Relaxed structures from a DFT study of In on Ga's site at the P core of the 30° Shockley partial in GaP (F-43m)

They can include metastable forms and reference structures, such as a clean host or a free molecule. Learned potentials proposed many of the starting structures, and made any amorphous part.

The defect in the dipole's cell (Ga287InP288), relaxed in r2SCAN:
576
Lattice="20.6184 -18.908 0.9328 19.5518 18.908 -0.8187 0 0 15.4207" pbc="T T T"
P 12.015 9.056 -0.347
Ga 27.62 9.826 -0.276
P 16.534 5.898 -0.176
Ga 25.439 6.67 -0.197
P 18.739 9.034 -0.157
P 25.409 9.027 -0.201
Ga 14.262 9.83 -0.225
Ga 20.967 9.814 -0.151
P 14.286 12.194 -0.2
P 21.069 2.741 -0.067
Ga 16.597 3.54 -0.112
Ga 23.286 3.529 -0.092
P 23.222 5.887 -0.145
Ga 18.766 6.674 -0.145
P 20.967 12.174 -0.118
Ga 16.529 12.972 -0.127
Ga 23.187 12.957 -0.145
P 23.208 15.318 -0.073
Ga 14.65 0.393 0.037
Ga 21.182 0.384 0.047
P 16.592 15.332 -0.044
Ga 18.832 16.133 -0.019
Ga 25.828 -2.745 0.23
Ga 12.501 -2.835 0.267
P 28.167 -6.665 0.387
P 30.426 -3.446 0.387
Ga 10.316 -6.065 0.45
Ga 30.408 -5.832 0.479
P 10.345 -3.75 0.452
P 8.068 -6.741 0.571
Ga 5.858 -2.788 0.689
Ga 32.694 -2.7 0.825
P 5.88 -0.407 0.81
Ga 3.738 0.428 0.92
P 39.642 -0.407 1.058
Ga 37.438 0.395 1.117
P 32.868 -0.355 1.227
P 4.053 2.775 1.152
Ga 6.323 3.546 1.216
P 6.382 5.908 1.316
Ga 33.164 3.602 1.441
P 33.2 5.951 1.477
Ga 8.633 6.674 1.496
P 9.129 -0.649 1.604
P 10.965 2.849 1.595
P 30.953 2.886 1.608
Ga 28.759 6.728 1.61
P 28.743 9.074 1.631
Ga 10.893 9.866 1.557
Ga 13.225 3.57 1.723
P 13.173 5.924 1.656
P 26.559 5.901 1.723
Ga 15.411 6.694 1.738
P 15.391 9.052 1.716
Ga 24.297 9.806 1.736
P 17.722 2.745 1.84
P 24.405 2.747 1.839
Ga 19.947 3.529 1.849
Ga 26.615 3.539 1.776
P 19.883 5.887 1.792
Ga 22.107 6.668 1.783
P 22.076 9.026 1.773
Ga 17.626 9.827 1.769
P 17.638 12.186 1.803
P 24.288 12.162 1.765
Ga 19.868 12.971 1.821
P 28.887 -0.39 1.882
Ga 24.537 0.388 1.937
P 19.917 15.332 1.902
Ga 22.143 16.131 1.883
P 15.649 -0.401 2.037
P 22.325 -0.404 1.974
Ga 17.861 0.39 1.993
P 18.01 -16.144 2.12
Ga 20.232 -15.345 2.088
P 20.234 -3.544 2.109
Ga 15.778 -2.761 2.137
Ga 22.458 -2.76 2.11
In 11.346 0.406 2.06
P 20.296 -12.984 2.164
Ga 15.864 -12.185 2.222
Ga 22.526 -12.197 2.174
P 15.869 -9.829 2.246
P 22.55 -9.834 2.202
Ga 24.785 -9.051 2.245
Ga 18.088 -9.046 2.204
P 18.068 -6.687 2.189
P 24.778 -6.688 2.219
Ga 20.291 -5.903 2.173
P 13.573 -3.564 2.228
P 26.973 -3.533 2.198
Ga 29.206 -2.708 2.239
Ga 30.941 0.628 2.241
Ga 13.613 -5.925 2.266
Ga 27.014 -5.894 2.288
Ga 9.175 -2.918 2.306
P 29.277 -9.855 2.389
Ga 11.418 -9.077 2.372
P 11.404 -6.727 2.4
P 31.533 -6.663 2.442
Ga 6.949 -5.973 2.512
P 6.961 -3.624 2.564
Ga 7.177 0.387 2.623
Ga 33.786 -5.909 2.651
P 33.839 -3.547 2.734
Ga 36.104 -2.777 2.825
P 2.729 -0.408 2.86
Ga 0.531 0.403 2.917
P 36.338 -0.418 3.027
Ga 34.145 0.362 3.124
P 7.493 2.708 3.129
P 34.248 2.753 3.325
Ga 32.097 6.719 3.425
Ga 9.761 3.483 3.481
Ga 29.886 3.695 3.547
P 9.764 5.865 3.467
P 29.858 6.019 3.539
P 12.014 9.051 3.512
Ga 12.012 6.673 3.561
Ga 14.258 9.832 3.633
Ga 27.632 9.831 3.577
P 14.344 2.74 3.699
P 27.727 2.757 3.697
Ga 16.586 3.529 3.747
P 16.528 5.89 3.681
P 23.229 5.89 3.708
Ga 18.762 6.672 3.713
Ga 25.446 6.68 3.656
P 18.74 9.033 3.698
P 25.416 9.038 3.653
Ga 20.969 9.817 3.705
P 14.278 12.199 3.66
P 20.979 12.18 3.737
Ga 16.521 12.972 3.733
Ga 23.203 12.967 3.71
Ga 27.802 0.374 3.826
P 21.074 2.744 3.786
Ga 23.289 3.53 3.761
P 16.575 15.333 3.822
P 23.254 15.333 3.78
Ga 18.813 16.13 3.842
P 19.006 -0.402 3.912
P 25.606 -0.404 3.904
Ga 21.213 0.387 3.891
P 21.331 -16.138 4.01
Ga 23.568 -15.339 4.021
Ga 19.116 -2.76 4.028
Ga 14.517 0.389 3.965
Ga 16.903 -15.35 4.065
P 16.962 -12.986 4.133
P 23.64 -12.979 4.105
Ga 19.183 -12.196 4.099
P 19.199 -9.834 4.128
Ga 21.427 -9.049 4.126
P 21.411 -6.689 4.109
Ga 16.954 -5.909 4.119
Ga 23.643 -5.907 4.132
P 16.903 -3.551 4.06
P 23.588 -3.549 4.06
Ga 25.818 -2.754 4.092
Ga 25.882 -12.197 4.168
P 25.915 -9.83 4.186
Ga 14.76 -9.055 4.185
P 14.74 -6.701 4.178
P 28.171 -6.662 4.242
P 30.441 -3.442 4.238
Ga 12.457 -2.814 4.172
P 12.313 -0.473 4.194
P 12.546 -9.846 4.268
Ga 28.157 -9.038 4.291
Ga 10.26 -5.906 4.317
Ga 30.413 -5.829 4.332
P 10.223 -3.514 4.328
P 8.06 -6.723 4.427
Ga 5.932 -2.795 4.539
P 6.18 -0.425 4.635
Ga 32.731 -2.732 4.668
Ga 31.01 0.625 4.721
Ga 3.935 0.397 4.751
P 39.578 -0.408 4.932
Ga 37.378 0.398 5.001
P 4.087 2.76 4.999
P 33.06 -0.412 5.072
Ga 6.344 3.534 5.055
P 6.392 5.902 5.161
Ga 33.185 3.607 5.276
P 33.208 5.955 5.333
P 30.989 2.87 5.425
Ga 8.635 6.681 5.354
Ga 10.893 9.868 5.413
P 10.942 2.667 5.498
P 13.148 5.876 5.516
Ga 28.754 6.735 5.49
P 28.741 9.078 5.495
Ga 13.191 3.506 5.596
Ga 26.606 3.543 5.612
P 19.886 5.889 5.646
P 26.554 5.905 5.578
Ga 15.392 6.669 5.592
Ga 22.11 6.669 5.636
P 15.382 9.033 5.569
P 22.078 9.027 5.628
Ga 17.62 9.816 5.622
Ga 24.299 9.806 5.592
P 24.289 12.163 5.626
P 29.066 -0.34 5.727
P 17.73 2.746 5.692
P 24.398 2.747 5.695
Ga 19.953 3.531 5.702
P 17.638 12.177 5.654
Ga 19.869 12.967 5.672
P 19.923 15.329 5.746
Ga 22.149 16.134 5.724
P 22.303 -0.406 5.844
Ga 17.898 0.392 5.824
Ga 24.505 0.388 5.817
Ga 20.222 -15.343 5.946
P 15.703 -0.41 5.856
P 17.997 -16.143 5.979
P 20.291 -12.982 6.02
Ga 22.521 -12.189 6.03
P 18.067 -6.687 6.05
Ga 20.29 -5.905 6.031
P 20.232 -3.546 5.97
Ga 15.789 -2.77 5.981
Ga 22.454 -2.762 5.969
Ga 15.869 -12.183 6.075
P 15.87 -9.827 6.106
P 22.55 -9.828 6.057
Ga 18.09 -9.046 6.062
Ga 24.787 -9.044 6.102
P 24.785 -6.68 6.074
Ga 13.624 -5.945 6.116
Ga 27.024 -5.881 6.142
P 13.591 -3.594 6.071
P 26.996 -3.516 6.05
Ga 29.235 -2.676 6.086
Ga 11.183 0.367 6.106
P 29.277 -9.851 6.247
Ga 11.419 -9.082 6.195
P 11.408 -6.734 6.193
P 31.53 -6.661 6.299
Ga 6.951 -5.973 6.38
Ga 9.161 -2.89 6.379
Ga 33.781 -5.906 6.517
P 6.952 -3.625 6.458
P 33.826 -3.544 6.613
P 2.761 -0.402 6.65
Ga 36.087 -2.766 6.693
Ga 0.558 0.403 6.724
Ga 7.085 0.411 6.684
P 36.268 -0.402 6.924
Ga 34.057 0.42 7.047
P 7.46 2.74 7.007
P 9.157 -0.598 7.077
P 34.236 2.784 7.192
Ga 9.755 3.467 7.34
P 9.764 5.852 7.314
Ga 32.089 6.724 7.278
Ga 29.893 3.591 7.382
P 29.873 5.95 7.385
Ga 12.008 6.669 7.415
P 12.014 9.047 7.365
Ga 27.621 9.828 7.435
P 27.709 2.774 7.541
P 16.533 5.896 7.535
Ga 25.44 6.672 7.514
P 25.411 9.029 7.51
Ga 14.259 9.825 7.486
P 14.285 12.19 7.511
Ga 27.881 0.421 7.619
P 14.373 2.741 7.554
P 21.071 2.742 7.644
Ga 16.599 3.539 7.599
Ga 23.288 3.53 7.619
P 23.223 5.888 7.565
Ga 18.765 6.674 7.566
P 18.739 9.033 7.554
Ga 20.967 9.815 7.559
P 20.969 12.175 7.593
Ga 16.528 12.97 7.584
Ga 23.189 12.958 7.566
P 23.212 15.319 7.638
P 25.668 -0.391 7.729
P 16.591 15.331 7.667
Ga 18.832 16.132 7.692
P 18.979 -0.401 7.783
Ga 14.636 0.397 7.775
Ga 21.19 0.385 7.76
P 21.339 -16.139 7.855
Ga 16.903 -15.347 7.927
Ga 23.577 -15.342 7.864
P 16.892 -3.549 7.922
P 23.599 -3.542 7.913
Ga 19.108 -2.759 7.887
Ga 25.829 -2.744 7.939
P 12.483 -0.446 7.893
P 16.962 -12.984 7.99
P 23.642 -12.982 7.951
Ga 19.183 -12.196 7.957
Ga 25.885 -12.207 8.016
P 19.203 -9.834 7.983
P 25.915 -9.837 8.039
Ga 14.751 -9.059 8.045
Ga 21.429 -9.048 7.982
P 14.73 -6.703 8.043
P 21.417 -6.687 7.963
Ga 16.947 -5.908 7.978
Ga 23.648 -5.902 7.986
Ga 12.498 -2.815 8.002
P 12.528 -9.828 8.123
Ga 28.155 -9.04 8.148
P 28.166 -6.664 8.099
P 30.426 -3.446 8.098
Ga 10.317 -6.062 8.164
Ga 30.407 -5.832 8.19
P 10.348 -3.747 8.171
P 8.07 -6.738 8.282
Ga 5.864 -2.79 8.399
Ga 32.694 -2.701 8.536
P 5.907 -0.411 8.531
Ga 3.757 0.425 8.637
P 39.641 -0.408 8.768
Ga 37.438 0.395 8.827
P 32.868 -0.355 8.937
P 4.057 2.774 8.863
Ga 6.327 3.545 8.926
P 6.383 5.907 9.026
Ga 33.164 3.601 9.151
P 33.201 5.95 9.187
Ga 8.637 6.666 9.207
P 9.214 -0.604 9.337
P 10.983 2.697 9.332
P 30.952 2.886 9.318
Ga 28.759 6.728 9.32
P 28.743 9.074 9.342
Ga 10.893 9.863 9.267
Ga 13.212 3.53 9.441
P 13.16 5.892 9.367
P 26.56 5.902 9.433
Ga 15.399 6.677 9.448
P 15.385 9.039 9.426
Ga 24.3 9.811 9.446
P 24.407 2.748 9.549
Ga 26.616 3.539 9.486
P 19.884 5.888 9.502
Ga 22.108 6.67 9.493
P 22.079 9.029 9.483
Ga 17.621 9.82 9.479
P 17.636 12.182 9.513
P 24.294 12.168 9.476
Ga 19.867 12.968 9.531
P 28.887 -0.39 9.592
Ga 24.542 0.389 9.648
P 17.725 2.746 9.551
Ga 19.949 3.53 9.56
P 19.917 15.33 9.611
Ga 22.143 16.13 9.593
P 22.332 -0.404 9.685
Ga 11.304 0.375 9.723
Ga 17.869 0.391 9.706
P 18.01 -16.144 9.83
Ga 20.232 -15.345 9.798
P 20.239 -3.546 9.82
Ga 15.782 -2.761 9.849
Ga 22.462 -2.761 9.821
P 15.659 -0.402 9.752
P 20.295 -12.984 9.874
Ga 15.865 -12.189 9.932
Ga 22.525 -12.196 9.884
P 22.549 -9.834 9.912
Ga 18.09 -9.048 9.914
P 18.072 -6.69 9.9
P 24.777 -6.688 9.93
Ga 20.294 -5.905 9.883
P 13.578 -3.569 9.942
P 26.973 -3.532 9.908
Ga 29.205 -2.707 9.949
P 15.872 -9.835 9.957
Ga 24.783 -9.05 9.954
Ga 13.616 -5.929 9.978
Ga 27.012 -5.891 9.998
Ga 9.19 -2.894 10.023
Ga 30.94 0.628 9.951
P 29.277 -9.86 10.099
Ga 11.42 -9.079 10.082
P 11.406 -6.729 10.111
P 31.532 -6.665 10.152
Ga 6.957 -5.961 10.223
P 6.974 -3.609 10.274
Ga 7.21 0.392 10.34
Ga 33.785 -5.911 10.361
P 33.838 -3.548 10.444
Ga 36.103 -2.778 10.535
P 2.729 -0.408 10.568
Ga 0.531 0.403 10.626
P 36.336 -0.419 10.736
Ga 34.144 0.362 10.834
P 7.496 2.712 10.842
P 34.248 2.752 11.036
Ga 32.097 6.718 11.135
Ga 9.776 3.45 11.183
P 9.771 5.841 11.166
P 29.858 6.018 11.249
P 12.014 9.045 11.221
Ga 29.886 3.695 11.258
Ga 12.011 6.666 11.269
Ga 14.257 9.828 11.342
Ga 27.632 9.832 11.287
P 14.349 2.741 11.412
P 27.727 2.757 11.407
P 16.527 5.888 11.391
P 23.229 5.891 11.418
Ga 18.761 6.671 11.422
Ga 25.447 6.681 11.366
P 18.74 9.032 11.408
P 25.416 9.039 11.363
Ga 20.969 9.817 11.414
P 14.277 12.196 11.369
P 20.979 12.18 11.446
Ga 16.52 12.971 11.443
Ga 23.203 12.969 11.42
Ga 27.803 0.375 11.537
P 21.076 2.744 11.496
Ga 16.588 3.528 11.459
Ga 23.291 3.532 11.471
P 16.574 15.331 11.532
P 23.254 15.334 11.49
P 19.017 -0.404 11.619
P 25.607 -0.403 11.616
Ga 14.477 0.39 11.646
Ga 21.22 0.388 11.601
Ga 18.812 16.13 11.551
P 21.331 -16.138 11.72
Ga 23.568 -15.339 11.73
Ga 19.12 -2.761 11.738
Ga 16.903 -15.351 11.775
P 16.962 -12.987 11.844
P 23.639 -12.979 11.814
Ga 19.183 -12.197 11.81
P 19.2 -9.835 11.839
Ga 21.427 -9.049 11.837
P 21.412 -6.689 11.82
Ga 16.957 -5.911 11.828
Ga 23.643 -5.907 11.843
P 16.908 -3.553 11.77
P 23.59 -3.549 11.772
Ga 25.818 -2.753 11.804
P 12.23 -0.421 11.752
Ga 25.88 -12.196 11.876
P 25.914 -9.829 11.895
Ga 14.762 -9.061 11.894
P 14.745 -6.709 11.885
P 28.17 -6.66 11.95
P 30.441 -3.442 11.948
Ga 12.442 -2.777 11.854
P 12.547 -9.848 11.978
Ga 28.156 -9.036 11.997
Ga 10.262 -5.908 12.027
Ga 30.412 -5.829 12.041
P 10.223 -3.516 12.039
P 8.061 -6.721 12.137
Ga 5.933 -2.79 12.248
P 6.178 -0.421 12.339
Ga 32.731 -2.732 12.378
Ga 31.01 0.624 12.432
Ga 3.933 0.398 12.457
P 39.574 -0.409 12.638
Ga 37.375 0.398 12.71
P 4.085 2.762 12.708
P 33.06 -0.412 12.783
Ga 6.34 3.537 12.765
P 6.391 5.904 12.868
Ga 33.185 3.607 12.986
P 33.208 5.955 13.043
Ga 8.636 6.683 13.046
P 30.989 2.87 13.135
Ga 10.893 9.869 13.119
P 10.936 2.676 13.21
P 13.148 5.877 13.226
Ga 28.754 6.734 13.2
P 28.741 9.078 13.205
Ga 13.19 3.507 13.305
Ga 26.606 3.543 13.322
P 26.554 5.904 13.288
Ga 15.392 6.669 13.303
Ga 22.11 6.669 13.345
P 15.382 9.033 13.279
P 22.078 9.027 13.338
Ga 17.62 9.816 13.332
Ga 24.298 9.805 13.302
P 24.287 12.161 13.336
P 29.066 -0.34 13.439
P 17.73 2.747 13.402
P 24.398 2.747 13.406
Ga 19.953 3.531 13.412
P 19.886 5.888 13.355
P 17.638 12.177 13.364
Ga 19.868 12.967 13.381
Ga 22.147 16.135 13.433
P 15.696 -0.407 13.531
Ga 17.893 0.391 13.517
Ga 24.505 0.388 13.529
P 19.922 15.329 13.456
P 22.304 -0.406 13.556
P 17.996 -16.143 13.69
Ga 20.221 -15.342 13.656
P 20.291 -12.981 13.73
Ga 22.521 -12.189 13.74
Ga 20.29 -5.905 13.742
P 13.586 -3.589 13.748
P 20.232 -3.546 13.682
Ga 15.785 -2.767 13.684
Ga 22.455 -2.762 13.68
Ga 11.165 0.361 13.743
Ga 15.869 -12.183 13.787
P 15.87 -9.828 13.817
P 22.55 -9.828 13.768
Ga 18.09 -9.045 13.773
Ga 24.787 -9.044 13.812
P 18.067 -6.687 13.761
P 24.785 -6.68 13.785
Ga 13.623 -5.942 13.81
P 26.996 -3.516 13.761
Ga 29.235 -2.676 13.797
P 29.277 -9.849 13.947
Ga 11.419 -9.084 13.904
P 11.409 -6.736 13.901
Ga 27.024 -5.881 13.852
P 31.53 -6.66 14.008
Ga 6.948 -5.974 14.09
Ga 9.153 -2.894 14.082
Ga 33.781 -5.906 14.226
P 6.945 -3.627 14.168
P 33.826 -3.543 14.323
Ga 36.087 -2.765 14.403
P 2.752 -0.401 14.353
Ga 0.551 0.404 14.43
Ga 7.073 0.412 14.388
P 36.268 -0.402 14.634
P 7.454 2.744 14.716
P 9.139 -0.606 14.765
Ga 34.058 0.421 14.758
P 34.236 2.785 14.902
Ga 9.737 3.51 15.025
P 9.757 5.882 15.01
Ga 32.089 6.725 14.989
Ga 29.893 3.591 15.092
P 29.873 5.95 15.095
Ga 12.009 6.68 15.121
Ga 27.88 0.421 15.33
P 14.371 2.741 15.263
P 27.709 2.773 15.252
P 25.667 -0.392 15.441
P 12.52 -0.485 15.469
P 18.968 -0.401 15.486
P 21.337 -16.138 15.565
Ga 16.902 -15.346 15.638
Ga 23.575 -15.341 15.573
P 16.886 -3.545 15.628
P 23.598 -3.542 15.624
Ga 19.103 -2.758 15.595
P 16.962 -12.983 15.702
P 23.642 -12.981 15.661
Ga 19.183 -12.195 15.668
Ga 25.886 -12.206 15.725
P 19.203 -9.833 15.695
P 25.916 -9.836 15.749
Ga 21.429 -9.047 15.693
P 14.725 -6.695 15.746
P 21.417 -6.687 15.675
Ga 16.943 -5.905 15.686
Ga 23.648 -5.902 15.697
P 12.527 -9.827 15.834
Ga 14.749 -9.053 15.753
Ga 28.157 -9.042 15.854
